{"formula": "α-Al2O3", "sg": "R-3c", "case": "C on O's site next to Zn on Al's site, charge 0, spin 1/2, about C1 symmetry, nucleus: Al with 5 O at 1.87 to 1.98 Å and 1 C at 1.94 Å, 1.94 Å from the atom with the most spin", "xc": "DD-PBE0 on HSE06 geometries", "remark": "this charge is never the stable one", "quadrupole coupling eQVzz/h of ²⁷Al [MHz]": -12.4, "net spin on the atom (in its Voronoi cell) [electrons]": -0.001}
{"formula": "wurtzite AlN", "sg": "P63mc, No. 186", "case": "pair made of a boron atom occupying an aluminum lattice site and an aluminum vacancy, charge -1, spin 1, about C1 symmetry, nucleus: Al with 4 N at 1.87 to 1.93 Å, 4.72 Å from the atom with the most spin", "xc": "r2SCAN on HSE06 geometries", "quadrupole coupling eQVzz/h of ²⁷Al [MHz]": 6.13, "net spin on the atom (in its Voronoi cell) [electrons]": -0.004}